Within GGA-PBEsol, the band of the symmetric W-F stretch of F bonded to W (one mode per cell) at the reacting site after the step O-SiMe3* + WF6 → O-WF5* + SiMe3F (earlier: SiMe3(NMe2) binds at O-H and loses NMe2 as HNMe2) on α-cristobalite SiO2(101) with 4.9 single silanols per nm² (1.6 nm² cell) (remark: such values missed their lab check in r2SCAN+rVV10; the product may have lower forms; less sure, as it couples to atoms that were held) is found to have a harmonic vibrational frequency of 716 1/cm.